First-principles data

Cs₂CO₃ in P2₁/c, #14 / r²SCAN+rVV10 / shear modulus μ: 10 GPa / Young's modulus (Y): 28 GPa
C40 TaSi₂ in P6₂22, #180 / DFT (r2SCAN) / formation energy: -0.5 eV atom⁻¹; vs measured: formation enthalpy = -27.9 kcal/mol, or -0.403 eV/atom (298 K)
InCr₄S₈ in F-43m, #216 / DFT (r2SCAN) / volume: 20 Å^3/atom
Mg₁₆GaAl₁₂ in I-43m, #217 / DFT (r2SCAN) / ρ_calc: 2.27 g/cm³ / E_compound − E_competing phases: 31 meV atom⁻¹ / cohesive energy per atom: 2.53 eV atom⁻¹ / DOS at E_F: 0.33 per eV per atom
Hf₂ZrAlN (011) surface in Cmcm, #63 / DFT (r2SCAN) / WF: 3.7 eV
K₃Tl(TeO₃)₂ in P-3, #147 / DFT (r2SCAN) / shear modulus μ: 14 GPa / Young's modulus (Y): 36 GPa
Y₃InN in Pm-3m, #221, Si interstitial (Siᵢ) / DFT (r2SCAN) / excess volume of the cell with one added Si atom over the pristine cell: 24.4 Å^3 / change in total magnetic moment of the cell on adding one Si atom: 0.00 Bohr magnetons
VNiP in Pnma / DFT (LDA) / formation energy: -0.9 eV atom⁻¹
Y5S4 in I4/m / DFT (PBEsol) / ρ_calc: 4.78 g/cm³ / E_compound − E_competing phases: 14 meV atom⁻¹ / DOS at E_F: 0.52 per eV per atom
In5Bi3 in I4/mcm, (101) surface / RPBE / specific surface energy: 0.1 J/m²
cubic PtBi₂ / DFT (r2SCAN) / bulk modulus K: 93 GPa
Nb₃Be₃Ga₂ in Cmcm, #63 / DFT (r2SCAN) / shear modulus μ: 121 GPa / Young's modulus (Y): 291 GPa
Ni₄PdPt₃ in P4/mmm, #123 / DFT (r2SCAN) / ρ_calc: 14.72 g/cm³ / E_compound − E_competing phases: 16 meV atom⁻¹ / cohesive energy per atom: 5.06 eV atom⁻¹ / DOS at E_F: 1.07 per eV per atom
Bi₄As₃Se in Pm, #6 / r²SCAN+rVV10 / volume: 28 Å^3/atom
ordered GeSe₀.₂₅S₀.₇₅ in P-1, #2 / the single-layer tool (HSE06, on r²SCAN+D4's structure) / HSE06 band gap of the free-standing monolayer: 2.36 eV
Fe₃CoIn (100) surface in Cm, #8 / DFT (r2SCAN) / meta-GGA (r2SCAN) adsorption energy for *H: -0.52 eV / meta-GGA (r2SCAN) adsorption energy for *N: -0.70 eV / hydrogen adsorption energy minus nitrogen adsorption energy with the r2SCAN meta-GGA functional: 0.179 eV